[HSE06 hybrid DFT] LiSbTe2 (space group C2) (remark: doubtful: it includes the strain energy of another functional's geometry): relative energy vs. P-3m1 ordering = 17.45 meV/atom